Computed values

Formula; Space group; Method; E_f [eV atom⁻¹]
hexagonal InNb4C2Se; P-6m2; r2SCAN meta-GGA; -0.64